Calculated properties

Np (neptunium) in Pnma by LDA+SOC → density of states within about 0.2 eV of the Fermi level 2.223 states/eV per atom
ZrNiSi in Imm2, (1 0 0) slab, 9.8 Å film by DFT-HSE06 → density of states within about 0.2 eV of the Fermi level 0.537 states/eV per atom
Sc6Ir5Pt in Cmmm, (0 1 0) slab, 6.6 Å film by DFT-PBEsol → density of states within about 0.2 eV of the Fermi level 0.558 states/eV per atom
Sr6Pt2Au in P-31m, (11-20) surface, 14.8 Å film by DFT-PBEsol (remark: doubtful) → density of states within about 0.2 eV of the Fermi level 0.533 states/eV per atom
LaTa2Fe3 in P4/mmm, (101) surface, 11.6 Å film by r2SCAN+rVV10 → density of states within about 0.2 eV of the Fermi level 0.863 states/eV per atom
Co3Zn in P4/mmm, (110) surface, 8.9 Å film by SOGGA → density of states within about 0.2 eV of the Fermi level 1.202 states/eV per atom, spin polarisation near the Fermi level -67.57 %, largest spin moment on one atom 1.802 μB
V3Ru2 in P4/mmm, (1 1 0) slab, 4.2 Å film by DFT-HSE06 → density of states within about 0.2 eV of the Fermi level 0.687 states/eV per atom
FeCo5Ni12 in Cmmm, (010) surface, 10.5 Å film by DFT-HSE06 → density of states within about 0.2 eV of the Fermi level 0.216 states/eV per atom, spin polarisation near the Fermi level 19.90 %, largest spin moment on one atom 3.333 μB
ScAuCuGa in F-43m, (1 1 0) slab, 11.2 Å film by DFT-HSE06 → density of states within about 0.2 eV of the Fermi level 0.348 states/eV per atom
SrLaTeSe in R3m, (11-20) surface, 8.8 Å film by r2SCAN+rVV10 → density of states within about 0.2 eV of the Fermi level 0.558 states/eV per atom
VWMoRu in F-43m, (1 1 0) slab, 10.8 Å film by DFT-r2SCAN → density of states within about 0.2 eV of the Fermi level 0.815 states/eV per atom
RuCoCu2Al5 in Imm2, (0 1 0) slab, 6.2 Å film by MS-PBEl → density of states within about 0.2 eV of the Fermi level 0.589 states/eV per atom, spin polarisation near the Fermi level -9.16 %, largest spin moment on one atom 1.533 μB